Computed values

According to PBEsol+DMFT, Sr2FeO3F (I4mm) has a max. long-lived d moment (PM state) of 4.644 μB and a largest instantaneous d-shell magnetic moment of 4.676 μB.
At the PBEsol+DMFT level, molybdenum(IV) selenide (#205) shows a max. long-lived d moment (PM state) of 1.832 μB and a largest instantaneous d-shell magnetic moment of 2.413 μB.
According to PBEsol+DMFT, barium nickel trioxide (#186) has a max. long-lived d moment (PM state) of 0.000 μB and a largest instantaneous d-shell magnetic moment of 1.181 μB.
According to PBEsol+DMFT, SrCuMnGe2 (#119) has a max. long-lived d moment (PM state) of 3.139 μB and a largest instantaneous d-shell magnetic moment of 3.367 μB.
At the PBEsol+DMFT level, P substituting for Bi in NiBiTe (P3m1) (1 in 9) shows a max. long-lived d moment (PM state) of 0.051 μB and a largest instantaneous d-shell magnetic moment of 0.985 μB.
According to PBEsol+DMFT, SrCo2Zn3 (#191) has a max. long-lived d moment (PM state) of 0.611 μB and a largest instantaneous d-shell magnetic moment of 1.429 μB.
According to PBEsol+DMFT, zinc at the manganese position (Zn_Mn) in B2 NiMn (with 6.25% zinc) has a max. long-lived d moment (PM state) of 3.531 μB and a largest instantaneous d-shell magnetic moment of 3.683 μB.
At the PBEsol+DMFT level, VPtPd6 (#123) shows a max. long-lived d moment (PM state) of 0.853 μB, a largest instantaneous d-shell magnetic moment of 2.097 μB and a mass enhancement factor of 1.373.
At the PBEsol+DMFT level, the (10-10) face of Fe2Co2PtNi (#164) (film 3.5 angstroms in thickness) shows a max. long-lived d moment (PM state) of 2.807 μB and a largest instantaneous d-shell magnetic moment of 2.942 μB.
At the PBEsol+DMFT level, platinum at the cobalt position (Pt_Co) (site 1 of 3) in Sc6IrCo5 (#12) (1/15 substitution) shows a max. long-lived d moment (PM state) of 0.263 μB and a largest instantaneous d-shell magnetic moment of 1.421 μB.
According to PBEsol+DMFT, VIr2Te4Se2 (#8) has a max. long-lived d moment (PM state) of 2.276 μB and a largest instantaneous d-shell magnetic moment of 2.703 μB.
At the PBEsol+DMFT level, the (110) face of ZrMoO4 (#141) (film 7.0 angstroms in thickness) shows a max. long-lived d moment (PM state) of 1.834 μB and a largest instantaneous d-shell magnetic moment of 2.172 μB.